DFT results

## ordered NaAl₀.₂₅Ga₀.₇₅PH [Cm]
PET-MAD-S 1.6+D3(BJ) (machine-learned potential) results
modulus of rigidity (Hill average): 31.62 GPa
Young's modulus (Voigt–Reuss–Hill average): 76.24 GPa
frequency of the highest optical mode at Γ in the computed cell: 1644 cm-1
formation energy referenced to the P63mc phases of NaAlPH and NaGaPH: 0.846 meV/atom
Hill-averaged Poisson ratio: 0.206
isotropic aggregate VP: 5.497 km s⁻¹

## AsBi₂Te [R-3m]
LDA results
remark: doubtful
D(E) averaged from about 0.2 eV below to about 0.2 eV above EF: 0.626 states/eV per atom
average vF: 8.917 10⁵ m/s

## Ir₃Y₅ [P6₃/mcm], tantalum at the yttrium position (14-fold site), sublattice concentration 1/20
PBEsol results
D(E) averaged from about 0.4 eV below to about 0.4 eV above EF: 0.740 states/eV per atom

## (100)-oriented IrMg₂Si₂ surface [P4/mbm], 6.2 Å slab
HSE12s+SOC results
remark: doubtful: it includes the strain energy of another functional's geometry
surface formation energy: 1.6 J m⁻²

## (001)-oriented As₂Fe₄Sc surface [P4₂/mnm], 9.3 Å slab
PBEsol results
surface formation energy: 2.1 J m⁻²

## CaO₄Ru [I4₁], neutral native oxygen interstitial, supercell of 24 atoms
rMS-RPBEl results
calculated ε(lowest unoccupied) − ε(highest occupied): 0.160 eV

## As₂CdIn₂P₂Sn [Fmm2]
PET-OMat-S (machine-learned potential) results
modulus of rigidity (Hill average): 27.31 GPa
Young's modulus (Voigt–Reuss–Hill average): 69.56 GPa
frequency of the highest optical mode at Γ in the computed cell: 303.5 cm-1
formation energy referenced to the I-42m phases of CdIn₂SnAs₄ and CdIn₂SnP₄: 5.917 meV/atom
Hill-averaged Poisson ratio: 0.274
isotropic aggregate VP: 4.187 km s⁻¹

## SrTaNO2 [Ima2]
LDA results
calculated electronic band gap: 0.9 eV
measured: SrTaNO2 (I4/mcm): band gap 2.1 eV

## NiAl5 [I4/mcm], Sn substituting for Al (10-fold site), 1 in 40
HSE06 results
substitution energy E_sub: 1.2 eV

## BiPd₉Sn₂ [P4/mmm], lead at the tin position, sublattice concentration 1/4
AM05 results
remark: doubtful: it includes the strain energy of another functional's geometry
substitution energy E_sub: 1.0 eV

## ScInN2 [P3m1], (11-20) surface, 5.3 Å film
PBEsol results
surface formation energy: 1.6 J m⁻²

## hexagonal Cl₃CsV
HSEsol results
remark: not the ground state
net magnetization: 0.6 Bohr magnetons per atom

## (10-10)-oriented Al₃Ca₃NiSi₂ surface [P-62m], 11.8 Å slab
PBEsol results
surface formation energy: 1.2 J m⁻²

## Mo₃S₇SnTe [P3m1], antimony at the molybdenum position (site 1 of 3), 16.7% Sb doping
mBEEF results
D(E) averaged from about 0.4 eV below to about 0.4 eV above EF: 0.129 states/eV per atom

## Fe₃Ni₅Pt₂ [P4/mmm], aluminum at the nickel position (site 2 of 3), 20% Al doping
r2SCAN results
D(E) averaged from about 0.4 eV below to about 0.4 eV above EF: 0.780 states/eV per atom
spin polarisation of the electronic states near the Fermi level: -55.64 %
total spin moment ms of the cell: 11.62 μB
largest local spin magnetic moment μ_spin: 3.076 μB

## (010)-oriented anticotunnite Li₂O surface, 6.2 Å slab
r2SCAN+rVV10 results
remark: doubtful: it includes the strain energy of another functional's geometry
surface formation energy: 1.0 J m⁻²

## ordered YTa₀.₅Nb₀.₅Si [P-4m2]
LDA results
D(E) averaged from about 0.4 eV below to about 0.4 eV above EF: 0.791 states/eV per atom

## (100)-oriented CaIn₂Pd₄ surface [P4₂/mnm], 7.8 Å slab
PET-OMAD-S (machine-learned potential) results
surface formation energy: 1.2 J m⁻²

## CoMn₂O₆ [P-31m], freestanding sheet, thickness of 2 layers
r2SCAN results
valence band maximum below the vacuum level: 8.5 eV

## CdZn2Se3 [Cc], (010) surface, 18.4 Å film
mBEEF results
remark: doubtful: it includes the strain energy of another functional's geometry
surface formation energy: 0.3 J m⁻²

## (101)-oriented GaKPo₂ surface [I4/mcm], 11.0 Å slab
PBEsol results
electron affinity: 3.5 eV

## Ge₁₁Sn [Cm], antimony at the tin position, sublattice concentration 1/4
r2SCAN results
D(E) averaged from about 0.4 eV below to about 0.4 eV above EF: 0.145 states/eV per atom

## (100)-oriented Sc₄SiTe₃ surface [I4/mmm], 5.7 Å slab
GAM results
D(E) averaged from about 0.2 eV below to about 0.2 eV above EF: 0.605 states/eV per atom

## (010)-oriented HgTe₃Zn₂ surface [Imm2], 19.7 Å slab
LDA results
valence band maximum below the vacuum level: 5.2 eV